DFT results

| crystal | symmetry | case | theory | remark | result |
|---|---|---|---|---|---|
| TS3 for Ge–O cleavage by H3PO4 in the GeO2 cluster model Ge(OH)3-OGe(OH)3 in aqueous solution | - | 4 further explicit waters, etchant at 1 mol/L, associative path; at this point: Ge-O breaks | ωB97M-V/SMD//B3LYP-D4 | - | Ge-O Wiberg bond order (bond to the leaving group) 0.12; intrinsic atomic orbital charge on the central Ge 1.79 e; intrinsic atomic orbital charge on the leaving O -0.85 e |
| GaMe3 adsorbed on bare anatase TiO2(001) | - | coverage 0.78 per nm², intact | rev-vdW-DF2//r²SCAN+rVV10 | not checked against measurements; partly dissociated, with a bond stretched by over 18%; the real surface's reconstruction is left out; the surface is metastable, as it has a lower form; a bond of the surface opens | adsorption energy (negative if bound) -1.45 eV |
| near-interface O vacancy complexed with 2 H atoms at a-SiO2/β-Ga2O3(-201) | - | 1.0 Å inside β-phase Ga2O3 from interface #1 | HISS | one site in one model; the passivant doesn't stay bonded at the defect; includes a wider rearrangement of the stack; its depth differs with its charge; the same calculation in HSE06 missed its lab check | transition level above valence band of β-Ga2O3 (+4/+2) 2.93 eV |
| Ir(111) whose terrace holds 8.8 O atoms per nm² | - | etch step *IrO2 + *O → IrO3(g) (the Ir is an adatom, and takes O from the terrace), cell area 1.02 nm² | r²SCAN+rVV10 | its electronic state is in doubt | zero-point correction to the activation barrier -0.03 eV |
| bilayer of α-In2Se3-type In2Te3 (fourfold side down) in AbBcA CaAbC stacking | - | site letters run upward through the stack, cations lowercase and anions uppercase | optB86b-vdW | not checked against measurements; rough, as the gap is nearly or fully closed; a layer's own planes slip at some shifts, so it may keep its form only by symmetry | electrostatic potential step (vacuum above minus below) -1389.9 mV; interlayer shear mode of rigid layers 10.4 cm-1; interlayer breathing mode of rigid layers 19.1 cm-1 |
| Ru_i in a-SiOCN:H (11% H) | - | net charge 0, mean of the cells | r²SCAN | not checked against measurements; the glass is a bond-switching model; a saddle is unconfirmed; an electronic state is unsure; a lower path may be missing | barrier to migrate 10 Å from its lowest site 2.48 eV |
| CoCl2 + SiH3 → CoCl + SiH3Cl reaction with all species adsorbed on Co/Si-terminated CoSi2(110) | - | - | optB88-vdW//rev-vdW-DF2 | this method puts whole depositions too far uphill | reaction energy (each species adsorbed separately) 0.13 eV |
| clean molybdenum (110) surface | - | ordered monolayer of the phosphonic acid C7H9O3P (R-PO(OH)2 → RPO3H* + ½ H2, R = benzyl), coverage 3.58 molecules nm⁻², 1 per surface cell | rev-vdW-DF2 | - | mean number of bonds to the surface 3 per molecule; mean bond length from the molecule's O to the surface's Mo 2.25 Å |
| monoclinic HfO2 | #14 | titanium–silicon defect pair (Ti_Hf–Si_Hf), charge +1, spin 1/2, about C1 symmetry, nucleus: O with 3 Hf at 2.04 to 2.14 Å, 4.8 Å from the atom with the most spin | HSE06 | a lower, rearranged state exists | isotropic ¹⁷O hyperfine coupling a -4.93 MHz; axial ¹⁷O hyperfine coupling b (A∥ = a + 2b) -4.43 MHz; quadrupole coupling eQVzz/h of ¹⁷O 0.66 MHz; field-gradient asymmetry η 0.80; net spin on the atom (in its Voronoi cell) 0.025 electrons; net s spin on the atom (in its PAW sphere) 0.001 electrons |
| α-CaF2 | - | lanthanum substituting for calcium, net magnetization 1 μB (q = 0), 0 μB (q = -1), metastable geometry for q = 0 | HSE06 | such barriers missed their lab check, and real ones can be far lower | classical capture barrier from the configuration-coordinate curves (electron capture at charge 0) 0.02 eV; Marcus capture barrier (electron capture at charge 0) 0.02 eV |
| diamond-cubic Ge | Fd-3m | Sb on Ge's site next to a vacancy of Ge, at the measured lattice, charge -1, spin 1, about C3v symmetry, nucleus: Ge with 4 Ge at 2.45 to 2.46 Å, 4.24 Å from the atom with the most spin, mean of 3 alike | PBEsol on HSE06 geometries | the ground state is unsure; probably depends on the cell's size | net spin on the atom (in its Voronoi cell) 0.021 electrons |
| amorphous oxide with a metal composition of In:Ga:Zn = 3:2:1 | - | O atom (bonded to 4 In; to 3 In without the defect; 3.80 Å from the defect) at interstitial H (charge +1; as a hydroxyl; nearest metals In at 2.6 Å, In at 2.7 Å, In at 2.7 Å, Ga at 2.8 Å and In at 3.0 Å) | LAK on r²SCAN geometries | such values missed their lab check; a learned potential made the glass | quadrupole coupling C_Q of ¹⁷O 4.99 MHz |